compound & case & method & remark & result \\
\hline
technetium–rhenium neutral-atom pair in isolation & lowest electronic state found, relative to the separate atoms & scalar-relativistic r2SCAN & not checked against measurements & interaction energy ΔE$_{int}$ at 0.8 Å 640.8 eV; interaction energy ΔE$_{int}$ at 0.9 Å 375.6 eV; interaction energy ΔE$_{int}$ at 1 Å 222.0 eV \\
rhenium–osmium neutral-atom pair in isolation & lowest electronic state found, relative to the separate atoms & scalar-relativistic r2SCAN & not checked against measurements; lacks spin-orbit coupling, which matters here & interaction energy ΔE$_{int}$ at 1.1 Å 169.9 eV; interaction energy ΔE$_{int}$ at 1.2 Å 101.3 eV; interaction energy ΔE$_{int}$ at 1.3 Å 58.82 eV; interaction energy ΔE$_{int}$ at 1.4 Å 32.73 eV; interaction energy ΔE$_{int}$ at 1.5 Å 16.80 eV; interaction energy ΔE$_{int}$ at 1.6 Å 7.211 eV \\
an isolated pair of neutral Re and Tl atoms & lowest electronic state found, relative to the separate atoms & scalar-relativistic Hartree-Fock & not checked against measurements & interaction energy ΔE$_{int}$ at 1 Å 349.9 eV; interaction energy ΔE$_{int}$ at 1.1 Å 224.7 eV \\
tantalum–mercury neutral-atom pair in isolation & lowest electronic state found, relative to the separate atoms & scalar-relativistic Hartree-Fock & not checked against measurements & interaction energy ΔE$_{int}$ at 1 Å 322.7 eV; interaction energy ΔE$_{int}$ at 1.1 Å 204.0 eV \\